DFT results

formula	space group	theory	effective mass of electrons in the (001) plane [m_0]	electron effective mass along c [m_0]
BaLuSi4N7	P63mc	DFT (r2SCAN)	0.53	0.44